DFT results

Q: What does DFT (r2SCAN) give for a (001)-oriented surface of Nb5Sb2Ta (P-4m2, #115) (Nb termination above Nb2Sb)?
A: The work function φ is 3.53 eV.

Task: estimate the DFT (r2SCAN) result for a (110)-oriented surface of GaPdPtSc (F-43m, #216) (GaPdPtSc termination above GaPdPtSc).
Answer: mean in-plane tensile surface stress 2.7 N/m

Task: estimate the DFT (r2SCAN) result for a neutral S vacancy in PdS2O7 (P21/c) (site 4e at 0.28 0.69 0.58, S-rich).
Answer: unrelaxed E_form 12.42 eV and total moment difference (final − initial) 0.0 μ_B

Task: estimate the r²SCAN+rVV10 result for a (100)-oriented surface of AlBa2LaSe5 (Cmc21, #36) (AlBa2LaSe5 termination above AlBa2LaSe5).
Answer: surface energy γ 0.86 J m-2

Q: What does r²SCAN+rVV10 give for Bi2Pb2S3Se2 (P-3m1, #164)?
A: The E_hull is 4 meV/atom, the cohesive energy per atom is 3.43 eV atom⁻¹, the volumetric mass density is 7.36 g/cm³ and the ΔHf (incl. SOC) is -0.433 eV atom⁻¹.

Q: What does hybrid DFT (HSE06) give for a sodium-on-tin antisite in K3Na2P3Sn (Cmce, #64)?
A: The (2-/3-) charge transition level above the VBM is 1.55 eV and the (2-/3-) charge transition level below the CBM is 0.27 eV.

Q: What does hybrid DFT (HSE06) give for a random substitutional alloy of Ba3VPO8 (R-3m, #166)?
A: The theoretical band gap is 5.35 eV.

Task: estimate the DFT (r2SCAN) result for a random alloy of SrIn1.25Y0.75O4 (Pnma).
Answer: mean In–O NN distance 2.22 Å and mean Y–O NN distance 2.27 Å

Q: What does r²SCAN+rVV10 give for C19H20O (Cmc21)?
A: The mean atomic volume is 8.9 Å^3/atom.

Q: What does hybrid DFT (HSE06) give for He_i migration in zinc blende boron nitride (neutral)?
A: The migration barrier for 3D diffusion is 2.40 eV.

When MoO3 (Pnma) is measured, the ionisation energy is 9.5 eV.
Task: estimate the DFT (r2SCAN) result for the (110) surface of beta-MoO3 (P21/c) (ending in 2 O over Mo2O3, from the bulk band edges).
Answer: E_vac − E_VBM 8.03 eV

Q: What does r²SCAN with HSE06 band edges give for an oxygen-on-selenium antisite in CuOSeY (P4/nmm, #129) (defect formation energy minimized over growth conditions) (remark: further charges may be stable)?
A: The formation energy (charge 0, Fermi level at VBM) is 2.19 eV, the formation energy (charge -1, Fermi level at VBM) is 3.76 eV and the formation energy (charge -2, Fermi level at VBM) is 5.18 eV.

Task: estimate the hybrid DFT (HSE06) result for a (001)-oriented surface of C12H12Cl4Cu2N6 (C2/c, #15) (H termination above CH, H (out of CuH), C (out of C2H), C, Cl, N, C, CH (out of C2H), Cu (out of CuH), C and NH2Cl, from the bulk band edges).
Answer: conduction band minimum below the vacuum level 3.03 eV

Q: What does hybrid DFT (HSE06) give for a tantalum-on-magnesium antisite in magnesium ditantalate (MgTa2O6) (Pbcn, #60)?
A: The (2-/3-) charge transition level above the VBM is 5.27 eV and the (2-/3-) charge transition level below the CBM is 0.49 eV.

Q: What does r²SCAN with HSE06 band edges give for Mg on Ga's site in Sr2GaTaO6 (I4/m)?
A: The unpaired electron number in the q = +1 state is 0.00, the unpaired electron number in the q = 0 state is 1 and the unpaired electron number in the q = -1 state is 0.00.

Task: estimate the r²SCAN with HSE06 band edges result for a sulfur-on-boron antisite in B4CaS7 (Pmn21, #31) (Wyckoff site 4b, x = 0.12, y = 0.67, z = 0.37) (remark: further charges may be stable).
Answer: ZPL (e⁻ capture at q = 0) 2.13 eV, dFC (electron capture, initial charge state 0) 0.72 eV, average phonon energy for electron capture in charge state 0 38 meV, Huang–Rhys factor (lower bound) for electron capture in the 0 charge state 19.0, classical activation energy for non-radiative electron capture by a centre of charge 0 0.68 eV and Eem (radiative e⁻ capture, initial charge 0) 1.40 eV

Q: What does hybrid DFT (HSE06) give for Nd on K's site in KH (Fm-3m) (remark: 4f levels left out)?
A: The (2+/1+) charge transition level above the VBM is 2.46 eV, the (2+/1+) charge transition level below the CBM is 2.04 eV, the (1+/0) charge transition level above the VBM is 3.52 eV, the (1+/0) charge transition level below the CBM is 0.98 eV, the (0/1-) charge transition level above the VBM is 4.40 eV and the (0/1-) charge transition level below the CBM is 0.10 eV.

Q: What does r²SCAN+rVV10 give for the (101) surface of SrSn2Se3 (Immm) (ending in half a plane of SrSe over SnSe)?
A: The mean in-plane tensile surface stress is 0.1 N/m.

Q: What does r²SCAN with HSE06 band edges give for interstitial Hf in HfZrO4 (P-1) (remark: further charges may be stable)?
A: The (4+/3+) charge transition level above the VBM is 3.03 eV, the (4+/3+) charge transition level below the CBM is 2.35 eV, the (3+/2+) charge transition level above the VBM is 3.58 eV, the (3+/2+) charge transition level below the CBM is 1.80 eV, the (2+/1+) charge transition level above the VBM is 3.94 eV and the (2+/1+) charge transition level below the CBM is 1.44 eV.

Task: estimate the r²SCAN with HSE06 band edges result for a substitutional silicon impurity at the arsenic site in AsMg2N3 (Cmc21, #36) (remark: further charges may be stable).
Answer: 300 K emission peak width (FWHM) for capture of a CBM electron by the 0 charge state 0.54 eV

Task: estimate the DFT (r2SCAN) result for the (01-11) surface of Cs3NaMo2O8 (P-3m1) (ending in half a plane of Cs over O).
Answer: surface energy γ 0.23 J m-2

Task: estimate the hybrid DFT (HSE06) result for a sulfur–nitrogen defect pair (S_O–N_i) in m-hafnium dioxide (remark: S_O–N_i(-3) may not be converged; S_O–N_i can rearrange into a lower defect; a level of S_O–N_i may be missing).
Answer: metastable (2-/3-) charge transition level above the VBM 3.59 eV and metastable (2-/3-) charge transition level below the CBM 2.10 eV

Task: estimate the hybrid DFT (HSE06) result for a vacant hydrogen site in C8H8O2 (P21/c, #14) (4e site (0.39, 0.67, 0.68)).
Answer: (1+/0) charge transition level above the VBM 1.36 eV, (1+/0) charge transition level below the CBM 2.33 eV, (0/1-) charge transition level above the VBM 2.03 eV and (0/1-) charge transition level below the CBM 1.66 eV

Task: estimate the DFT (r2SCAN) result for a neutral vacant cobalt site in CsCl-type cobalt monosilicide (Pm-3m, #221) (Co-rich).
Answer: unrelaxed E_form 0.88 eV and total moment difference (final − initial) -1.5 μ_B